Formula & Space group & System & Functional & Remark & Substitution energy [eV] \\
\hline
Ga₈Ge & #12 & tin dopant on a gallium site (next to 8 Ga and 1 Ge), on 1 of 24 sublattice sites & MACE-MPA-0 (machine-learned potential) & doubtful & 0.24 \\